Calculated properties

compound	space group	method	remark	result
Pb₆ZnSTe₆	R3m	PET-OMAD-S (machine-learned potential)	-	C44 23.64 GPa; Poisson's ratio (Voigt–Reuss–Hill average) 0.390
TiW₂Cu	P4mm	EAM (force field)	doubtful: it relaxed to a cell whose proportions differ from the given one's by over 8%	C44 107.9 GPa; Poisson's ratio (Voigt–Reuss–Hill average) 0.296; longitudinal sound velocity vl (polycrystalline) 4.855 km s⁻¹; vt (polycrystal) 2.613 km s⁻¹; Debye temperature derived from elastic moduli 348.1 K